Calculated properties

## L12 MnZn3 (space group Pm-3m)
PBEsol results
current weighted mean free path at 300 K: 11 nm
size of the currents spin polarisation: 0.0 %